Computed values

crystal  space group  case  method  remark  result
clean Ru(10-10)  -  ordered monolayer of the thiol C4H10S (R-SH → RS* + ½ H2, R = butyl), Γ = 3.49 molecules nm⁻², 2/cell  rev-vdW-DF2  this kind of calculation missed its lab check; such changes were mostly too negative  change in work function on coating -1.35 eV
a-InGaO (In:Ga = 2:1)  -  O atom (neighbours Ga at 1.88 Å (which has 5 O), Ga at 2.04 Å (5 O), In at 2.15 Å (6 O); 2.49 Å from the defect) at an O vacancy (charge 0; the missing O was bonded to 1 In and 2 Ga; nearest metals Ga at 2.0 Å, In at 2.1 Å, Ga at 2.3 Å, In at 2.4 Å and In at 3.2 Å)  r2SCAN with half a core hole  such values missed their lab check; a learned potential made the glass  shift of the onset of the O K-edge absorption (relative to the same atom without the defect) -0.39 eV; shift of the centroid of the O K-edge absorption (relative to the same atom without the defect) -0.31 eV
fully dehydroxylated α-quartz SiO2(0001) surface terminated by siloxane bridges  -  reaction BCl3 → BCl2* + Cl* (dissociative adsorption), 1.44 nm² surface cell  rev-vdW-DF2//r2SCAN+rVV10  r2SCAN+rVV10 missed its lab check on barriers; another bond may react more easily; may be largely strain  reverse barrier 0.40 eV
CHCHNH2 adsorbed on the Al-terminated NiAl(100) surface  -  -  r2SCAN+rVV10//rev-vdW-DF2  the same calculation in rev-vdW-DF2 missed its lab check  formation energy (against CH4(g), NH3(g) and H2(g)) 0.67 eV
amorphous In-Ga-Zn-O (In:Ga:Zn = 10:1:1)  -  O atom (bonded to 3 In and 1 Zn; 3.46 Å from the defect) at an O vacancy (charge 0; the missing O was bonded to 4 In; nearest metals In at 1.8 Å, In at 2.0 Å, In at 2.4 Å, In at 2.7 Å and In at 3.9 Å)  LAK on r2SCAN geometries  such values missed their lab check; a learned potential made the glass  quadrupole coupling C_Q of ¹⁷O 4.51 MHz
surface-hydroxylated (0001) α-Al2O3 (areal density of bridging OH = 15.3 nm⁻²)  -  C atom (in a molecule with no bond to the surface; bonded to 2 H, N and C) of intact adsorbed BuNH2, 0.73 nm⁻² coverage  HSE06 ΔSCF on r2SCAN+rVV10 geometries  -  core-level C 1s binding energy (from the vacuum level of the adsorbate-free surface, calibrated to one measured line) 290.40 eV
monoclinic HfO2  P2_1/c, monoclinic  pair made of an oxygen interstitial and a substitutional titanium impurity at the hafnium site (O_i–Ti_Hf), charge +1, spin 1/2, about C1 symmetry, nucleus: Hf with 8 O at 2.08 to 2.35 Å, 2.17 Å from the atom with the most spin  HSE06  the isotropic part lacks core polarization  principal ¹⁷⁷Hf hyperfine value (smallest in size) -15.5 MHz; principal ¹⁷⁷Hf hyperfine value (middle in size) -16.2 MHz; principal ¹⁷⁷Hf hyperfine value (largest in size) -17.1 MHz
thermal ALD of Ir on Ir(100) from Ir(EtCp)(cod), then N2H4  -  doses: 10 Pa for 2 s then 100 Pa for 10 s, with 5 s purges, cod: 1,5-cyclooctadiene  a mean-field microkinetic model on optB88-vdW//rev-vdW-DF2 (worse than guessing on published processes)  this model missed its lab check; the model has no sink for the precursor's carbon, so any that stays limits growth; near this end, the cycles swing, perhaps falsely, and their mean is taken  lowest temperature of the ALD window (scanned from 50 to 400 °C) 350 °C
reaction SiHCl3* → SiHCl2* + Cl* on Si-terminated C54-TiSi2(111) precovered with 10.3 Cl per nm²  -  1.36 nm² surface supercell  r2SCAN+rVV10//rev-vdW-DF2  the same calculation in rev-vdW-DF2 missed its lab check on clean surfaces' barriers; the surface itself rearranges; the layer rearranges into a lower form than its reference; the layer has a lower arrangement that the search missed; counts from the reactant's rearranged layer; the top may be too high, as its layer is in a higher form than the reactant's; may include a further rebuilding of the surface  activation barrier from the adsorbed reactant 2.55 eV
Si dangling bond (backed by three Si) with added Cl near the interface of SiO2 on Si0.75Ge0.25(001) strained to Si  -  in the Si0.75Ge0.25, 0.8 Å away from interface 2  HSE06  one site in one model; the site was built around H, so may be tight; a lower structure may be missing; not checked against measurements  passivation reaction energy (negative if exothermic) exchanging atoms with Cl2 molecules (Fermi level at mid-gap of Si0.75Ge0.25) -1.98 eV; passivation reaction energy (negative if exothermic) from HCl, releasing 1/2 H2 (Fermi level at mid-gap of Si0.75Ge0.25) -1.00 eV
bilayer of GaSe-type GaInS2 (S-Ga-In-S from the bottom) on SnSe2 sliding from AbC AbbA to AbC BccB stacking  -  stacking listed bottom to top, anions in uppercase, layers strained to a common in-plane lattice constant  optB86b-vdW  not checked against measurements; sensitive to the choice of valence shells  interlayer binding energy (in AbC AbbA stacking) 19.62 meV/Å²; sliding barrier (out of AbC AbbA stacking) 20.43 meV per unit cell; sliding barrier per area (out of AbC AbbA stacking) 1.656 meV/Å²; sliding barrier (out of AbC BccB stacking) 13.29 meV per unit cell; peak interlayer shear stress (out of AbC AbbA stacking) 362 MPa
amorphous In-Ga-Zn-O (In:Ga:Zn = 1:3:2)  -  O atom (bonded to 1 In and 2 Ga; 3.86 Å from the defect) at interstitial H (charge -1; as H on metal; nearest metals Ga at 1.8 Å, In at 1.9 Å, Ga at 3.1 Å, Ga at 3.3 Å and Ga at 3.3 Å)  r²SCAN  such values missed their lab check; a learned potential made the glass; usually not the lowest form at this charge; includes a lasting rearrangement of the glass  quadrupole coupling C_Q of ¹⁷O 5.11 MHz; field-gradient asymmetry η 0.30
wurtzite Ga0.67Sc0.33N(0001) film sandwiched between Al-terminated RuAl(001) electrodes under short-circuit conditions  -  8 cation planes thick, ordered alloy with zigzag chains of the rarer cation, CsCl-type RuAl strained to fit the film, abrupt single-domain model, at the interface that the polarization points toward  r2SCAN+rVV10  not checked against measurements  areal density of contacts from the film's Ga to the electrode's Ru 2.3 per nm²; shortest length of contacts from the film's Ga to the electrode's Ru 2.97 Å; mean length of contacts from the film's Ga to the electrode's Ru 2.97 Å; areal density of contacts from the film's Sc to the electrode's Al 11.7 per nm²; shortest length of contacts from the film's Sc to the electrode's Al 2.97 Å; mean length of contacts from the film's Sc to the electrode's Al 3.21 Å
Ru(chd)(CO)3 adsorbed on Al-terminated RuAl(100) precovered with 22.3 Ru per nm²  -  1.61 nm² cell, chd: 1,3-cyclohexadiene  RPBE//rev-vdW-DF2  the same calculation in rev-vdW-DF2 missed its lab check on clean surfaces; the surface itself rearranges; may include the slab's own magnetism; the layer rearranges into a higher form than its reference, and a lower one may exist; an adsorbate's ring lies on the surface, and has nearly left its metal; it may split as it lands; the search may have missed a lower arrangement of the layer  adsorption energy (negative if bound) -2.42 eV
aqueous Ge-O scission with HF as the etching species (GeH(SiH3)2-OH cluster for SiGe)  -  explicit solvation by 3 further H2O, 1 mol dm⁻³ etchant, by an associative mechanism  LC-ωPBE-D3(BJ)/SMD//B3LYP-D4  this method missed its lab check  Gibbs energy barrier at 25 °C (largest rise from the reactants or any minimum reached first) 60.7 kJ/mol; log10 of the Eyring rate per bond in s⁻¹ (25 °C, 1 mol/L of etchant) 2.2
amorphous InGaZnO4 of low density (5.24 g/cm³)  -  O atom (bonded to 4 In; 3.55 Å from the defect) at an O vacancy with one H 4.2 Å away (charge -1; as H on metal; the missing O was bonded to 2 In and 1 Zn; the metals nearest to the vacant site are In at 1.6 Å, In at 1.8 Å, Zn at 2.2 Å, Zn at 2.6 Å and In at 3.4 Å)  LAK on r2SCAN geometries  such values missed their lab check; a learned potential made the glass; metals trap two of the electrons, and in HSE06 such forms are almost never as stable as charge +1  quadrupole coupling C_Q of ¹⁷O 2.38 MHz
gaseous Si(allyl)(OMe)3  -  name: (allyl)trimethoxysilane  binary-encounter-Bethe (BEB) theory on G0W0 levels//ωB97X-D3(BJ)  not checked against measurements  total electron-impact ionization cross section at 70 eV 24.9 Å²; total electron-impact ionization cross section at 100 eV 24.6 Å²; total electron-impact ionization cross section at 200 eV 19.9 Å²; total electron-impact ionization cross section at 500 eV 11.8 Å²; total electron-impact ionization cross section at 1000 eV 7.21 Å²
CH4 on anatase TiO2(001) after fluorination, bearing 4.7 terminal F per square nanometre  -  molecular adsorption, coverage 0.78 nm⁻²  rev-vdW-DF2//r2SCAN+rVV10  not checked against measurements; the real surface's reconstruction is left out  adsorption energy (negative if bound) -0.13 eV
substitutional H on an O site in amorphous indium antimony oxide (In/Sb = 5/1)  -  EF at the conduction band edge, referenced to half the total energies of O2 and H2  HSE06 (relaxed in HSE06)  a learned potential made the glass; not checked against measurements  standard deviation over sites of the formation energy (charge +1) 0.34 eV
TaB2  P6/mmm  Ru migration by the vacancy mechanism, on Ta's site, paired with a vacancy of Ta  PBEsol on r2SCAN geometries  the same calculation in r2SCAN missed its lab check  activation energy of diffusion at a fixed vacancy concentration 5.04 eV
CH3C(CH2)NCH2 on the Ni/Si-terminated NiSi(010) surface (b < a < c setting)  -  -  rev-vdW-DF2  -  shortest bond from adsorbate C to surface Si 1.97 Å; shortest bond from adsorbate N to surface Si 1.88 Å; longest C-N bond length within the adsorbate 1.47 Å; longest C-C bond length within the adsorbate 1.50 Å
bare cubic TaN(100), distorted  -  surface N atom (bonded to 4 Ta, and to Al of the adsorbate; 0.2 Å above the adsorbate-free surface's top heavy atom) beside intact adsorbed AlEt3, coverage 0.65 per nm²  r2SCAN ΔSCF on r2SCAN+rVV10 geometries  its lab check passed, but had no case like this; the thin slab distorts; the surface is metastable, as it has a lower form; the slab is probably too thin, so it may be 0.4 eV off  core-level N 1s binding energy (from the Fermi level, calibrated to one measured line) 397.75 eV; core-level N 1s binding-energy shift (relative to the substrate's own line) -0.68 eV; initial-state part of the N 1s shift (relative to the substrate's own line) -0.86 eV; final-state (screening) part of the N 1s shift (relative to the substrate's own line) 0.18 eV
a-GaZnO (Ga:Zn = 2:1)  -  O atom (bonded to 3 Ga; 3.51 Å from the defect) at an O vacancy (charge 0; the missing O was bonded to 3 Ga; nearest metals Ga at 1.4 Å, Ga at 2.2 Å, Ga at 2.8 Å, Zn at 3.3 Å and Ga at 3.3 Å)  r²SCAN  such values missed their lab check; a learned potential made the glass  quadrupole coupling C_Q of ¹⁷O 6.10 MHz; field-gradient asymmetry η 0.58
amorphous In-Ga-Zn-O (In:Ga:Zn = 1:3:6)  -  In atom (bonded to 6 O at 2.05 to 2.60 Å), quenched, defect-free, sample ID 5  r²SCAN  such values missed their lab check, which had only other elements; a learned potential made the glass  quadrupole coupling C_Q of ¹¹⁵In -333 MHz; field-gradient asymmetry η 0.27